Computed values

Formula & Space group & System & Method & Remark & Specific surface energy [J/m2] & experiment \\
\hline
Ti$_{5}$MoN$_{6}$ (titanium molybdenum nitride) & C2/m, monoclinic & (100) slab, 13.4 Å thin film & BLYP & doubtful: it includes the strain energy of another functional's geometry & 2.19 & - \\
AsBaBr(010) surface & Cc, monoclinic & 9.8 Å thin film & GGA-PBEsol & doubtful: the cells may differ in a second way, such as a distortion that only some of them made, so their differences needn't come from the stated change & -0.14 & - \\
TlSe-type thallium indium selenide(101) surface & - & 5.2 Å thin film & GGA-PBEsol & - & 0.24 & - \\
FeB-type manganese monoboride(001) surface & - & 4.1 Å thin film & rev-vdW-DF2 & doubtful: it includes the strain energy of another functional's geometry & 3.35 & - \\
intermetallic NiMg(110) surface & Pm$\bar{3}$m, cubic & 12.8 Å thin film & r2SCAN+rVV10 & doubtful: it includes the strain energy of another functional's geometry & 1.53 & - \\
zinc blende magnesium selenide(110) surface & - & 6.3 Å thin film & GGA-PBEsol & - & 0.53 & - \\
NiSnAs$_{2}$ (nickel tin arsenide) & R3m, rhombohedral & (11$\bar{2}$0) slab, 8.0 Å thin film & GGA-PBE & - & 0.26 & - \\
zinc tin trioxide(001) surface & C2/m, monoclinic & 7.5 Å thin film & GGA-PBEsol & - & 0.92 & - \\
SrCu$_{2}$O$_{3}$ (strontium copper oxide) & Pmmn, orthorhombic & (100) slab, 5.9 Å thin film & AM05 & doubtful: it includes the strain energy of another functional's geometry & 1.01 & - \\
copper(110) surface & Fm$\bar{3}$m, cubic & 19.3 Å thin film & GGA-PBEsol & doubtful: it includes the strain energy of another functional's geometry & 1.82 & Cu (Fm-3m): mean surface energy 1.65 J/m² (solid-vapour) \\
Cd$_{2}$S$_{3}$TeZn$_{2}$(11$\bar{2}$0) surface & P3m1, trigonal & 4.0 Å thin film & GGA-PBEsol & - & 0.20 & - \\
ordered Hf$_{0.5}$Ti$_{0.5}$Si(100) surface & Pmn2$_{1}$, orthorhombic & 7.4 Å thin film & revPBE & doubtful: it includes the strain energy of another functional's geometry & 1.81 & - \\
CP$_{4}$Zr$_{4}$(100) surface & I4/mmm, tetragonal & 6.9 Å thin film & PET-MAD-S 1.6 (machine-learned potential) & - & 0.92 & - \\
ε-diindium trisulfide(0001) surface & - & 5.9 Å thin film & PET-OMat-S (machine-learned potential) & - & 0.22 & - \\
Fe2CoAu & Pmmm & (110) surface, 4.3 Å film & MACE-MPA-0 (machine-learned potential) & - & 1.38 & - \\
RhNiAs (rhodium nickel arsenide) & P4/nmm, tetragonal & (100) slab, 5.3 Å thin film & MACE-MPA-0 (machine-learned potential) & - & 1.38 & - \\
orthorhombic copper germanium selenide(100) surface & Imm2, orthorhombic & 6.0 Å thin film & MACE-MPA-0 (machine-learned potential) & - & 0.30 & - \\
L10 NiZn & P4/mmm & (110) surface, 9.6 Å film & GGA-PBEsol & doubtful: it includes the strain energy of another functional's geometry & 1.92 & - \\
Sr2HfSnO6 & I4/m & (100) surface, 5.7 Å film & GGA-PBEsol & - & 1.14 & - \\
AsBaFe$_{2}$P(100) surface & I4mm, tetragonal & 5.8 Å thin film & WC & doubtful: it includes the strain energy of another functional's geometry & 1.75 & - \\
CGe$_{3}$(11$\bar{2}$0) surface & P3m1, trigonal & 5.4 Å thin film & GGA-PBEsol & - & 0.61 & - \\
elpasolite (dipotassium sodium aluminum hexafluoride) & - & (110) slab, 5.7 Å thin film & r2SCAN+D3(BJ)-ATM & - & 0.67 & - \\
ordered Si$_{1.5}$Ge$_{0.5}$C(010) surface & Cc, monoclinic & 15.2 Å thin film & GGA-PBE & doubtful: it includes the strain energy of another functional's geometry & 1.26 & - \\
Cs2AgGaCl6 & P-3m1 & (11-20) surface, 14.8 Å film & MACE-MPA-0 (machine-learned potential) & - & 0.12 & - \\
RuIrCo3 & I4mm & (110) surface, 3.7 Å film & r²SCAN & doubtful: it includes the strain energy of another functional's geometry & 2.63 & - \\
ordered Mg$_{0.5}$Cd$_{0.5}$Te(11$\bar{2}$0) surface & R3m, rhombohedral & 9.3 Å thin film & LAK & doubtful: it includes the strain energy of another functional's geometry & 0.34 & - \\
intermetallic TaW$_{2}$(001) surface & Fmmm, orthorhombic & 6.8 Å thin film & GGA-PBEsol & - & 3.61 & - \\
trirutile magnesium ditantalate(001) surface & - & 13.8 Å thin film & GGA-PBEsol & - & 2.27 & - \\
monoclinic InGaO3 & C2/m & (001) surface, 11.8 Å film & TPSS & doubtful: it includes the strain energy of another functional's geometry & 1.37 & - \\
Al$_{2}$NP(11$\bar{2}$0) surface & R3m, rhombohedral & 5.2 Å thin film & rSCAN & doubtful: it includes the strain energy of another functional's geometry & 0.87 & - \\
SSe$_{2}$TeZn$_{4}$(100) surface & I$\bar{4}$2m, tetragonal & 8.5 Å thin film & PET-OMAD-S (machine-learned potential) & - & 0.84 & - \\
NiAs-type zirconium monotelluride(11$\bar{2}$0) surface & - & 5.5 Å thin film & GGA-PBEsol & - & 1.06 & - \\